LaPt2CuGa (I-4m2)
functional: DFT (r2SCAN)
abs. cross section per particle volume (small sphere in water, 400–700 nm): 18 μm²/μm³
abs. cross section per particle volume (small sphere in water, 700–1350 nm): 6.3 μm²/μm³